{"formula": "ordered HfSe2.5S0.5", "sg": "Pm", "xc": "r²SCAN+D3(BJ)", "average distance from the Hf site to its 8 nearest neighbors [Å]": 2.731}